## Ba<sub>2</sub>PtAgN (P4/mmm)
DFT-HSE06 results
compression modulus: 58 GPa

## ScTiSnN (P-3m1)
PET-OMAD-S (machine-learned potential) results
compression modulus: 120 GPa

## SnNb<sub>2</sub>GaSb<sub>2</sub> (P-4m2)
DFT-PBEsol results
compression modulus: 128 GPa

## YSbO<sub>3</sub> (R3m)
DFT-PBEsol results
compression modulus: 70 GPa

## MoIr (P4/mmm)
DFT-r2SCAN results
compression modulus: 335 GPa

## InGa<sub>5</sub>NPBi<sub>4</sub> (Pmm2)
MACE-MPA-0 (machine-learned potential) results
compression modulus: 48 GPa

## Ga<sub>2</sub>Al<sub>3</sub>P<sub>4</sub>As (Imm2)
SevenNet-0 (machine-learned potential) results
compression modulus: 77 GPa

## Ti<sub>5</sub>Pd (Cmmm)
EAM (force field) results
compression modulus: 126 GPa

## NaAgS (Cmme)
MACE-MPA-0 (machine-learned potential) results
compression modulus: 29 GPa

## Na<sub>3</sub>LaAc<sub>2</sub>Te<sub>6</sub> (C2/m)
PET-OMat-S (machine-learned potential) results
compression modulus: 24 GPa

## Mg<sub>2</sub>Hf<sub>2</sub>GeO<sub>8</sub> (C2)
MACE-MPA-0+D3(BJ) (machine-learned potential) results
compression modulus: 127 GPa

## Cu<sub>3</sub>Ir<sub>4</sub>Ge<sub>2</sub> (P-3m1)
MACE-MPA-0 (machine-learned potential) results
compression modulus: 239 GPa

## HfV<sub>3</sub>C<sub>2</sub>N<sub>2</sub> (Pmmm)
DFT-PBEsol results
compression modulus: 284 GPa

## Rb2TeO2F4 (I4/m)
SevenNet-l3i5 (machine-learned potential) results
compression modulus: 10 GPa

## Ti6IrSb (Pm-3)
DFT-PBEsol results
compression modulus: 152 GPa

## Ti<sub>2</sub>RuZn (P4/mmm)
DFT-PBEsol results
compression modulus: 169 GPa

## LuZr<sub>4</sub> (I4/m)
DFT-PBEsol results
compression modulus: 84 GPa

## SrZn<sub>2</sub>Al<sub>2</sub> (P4/mmm)
DFT-PBEsol results
compression modulus: 63 GPa

## LaNiPtGa (R3m)
SevenNet-0 (machine-learned potential) results
compression modulus: 99 GPa

## Fe<sub>6</sub>Ir<sub>2</sub>RhAu<sub>3</sub> (C2/m)
DFT-PBEsol results
compression modulus: 210 GPa

## La<sub>2</sub>CdAl<sub>7</sub> (P4mm)
DFT-HSE06 results
compression modulus: 71 GPa

## TiSi<sub>2</sub>C<sub>3</sub> (I-4m2)
MACE-MPA-0+D3(BJ) (machine-learned potential) results
compression modulus: 183 GPa

## Cd6ZnS7 (R3m)
PET-OMat-S (machine-learned potential) results
compression modulus: 55 GPa

## Zr<sub>5</sub>Hg (P4/mmm)
DFT-PBEsol results
compression modulus: 102 GPa